First-principles data

Ir(111), with a quarter layer of O in fcc hollows (2×2), Br atom (in Br2Si; bonded to Si, and to Ir of the surface) of reacted SiBr4 (split into Br2Si (on Ir and O) and 2 × Br (on Ir)), coverage 0.98 per nm² | RPBE ΔSCF on r²SCAN+rVV10 geometries (remark: not checked against measurements; other products may be lower) | Br 3d5/2 BE shift (after adding the work function of the surface without adsorbates, reference: Br attached to Si in SiBr<sub>4</sub> vapor) -1.97 eV
clean (1-102)-oriented α-Al<sub>2</sub>O<sub>3</sub> surface, Br atom (bonded to Al of the surface; accepting an H bond from O) of reacted HBr (split into Br (on Al) and H (on O)), coverage 0.82 per nm² | r²SCAN ΔSCF on r²SCAN+rVV10 geometries (remark: not checked against measurements; other products may be lower) | Br 3d5/2 core-level shift (CLS) from the line of Br bound to H in gas-phase HBr -3.54 eV | Br 3d5/2 CLS in the initial-state approximation, relative to Br bonded to H in isolated HBr molecules -1.70 eV | Br 3d5/2 core-level shift minus its initial-state part, relative to Br bonded to H in gas-phase HBr -1.84 eV
TiN(111) with a complete NH monolayer at the would-be N positions, Br atom (no bond to the surface; accepting 3 H bonds from N) of reacted HBr (split into Br (with no bond to the surface) and H (on N)), coverage 1.08 per nm² | r²SCAN ΔSCF on r²SCAN+rVV10 geometries (remark: not checked against measurements; an idealized termination; other products may be lower) | Br 3d5/2 BE shift (after adding the work function of the surface without adsorbates, reference: Br attached to H in HBr vapor) -7.39 eV | Br 3d5/2 BE shift, initial-state part (adsorbate-free surface WF added, reference: Br bonded to H in gas-phase HBr) -4.46 eV | electronic relaxation part of the work-function-corrected bromine 3d5/2 XPS shift vs. Br attached to H in HBr vapour (Φ of the adsorbate-free surface added) -2.93 eV
hydroxylated wurtzite ZnO(0001) (5.6 bridging OH/nm²), Br atom (in Br3Sn; bonded to Sn) of the adsorbed product of the step O-H* + SnBr4 → O-SnBr3* + HBr, coverage 0.92 per nm² | r²SCAN ΔSCF on r²SCAN+rVV10 geometries (remark: not checked against measurements; the slab has an unscreened polarization field; the product may have lower forms; less sure, as electrons probably drifted into a level that the hole pulls down) | Br 3d5/2 core-level shift (CLS) from the line of Br bound to Sn in gas-phase SnBr<sub>4</sub> -3.51 eV | Br 3d5/2 core-level shift minus its initial-state part, relative to Br bonded to Sn in gas-phase SnBr<sub>4</sub> -1.20 eV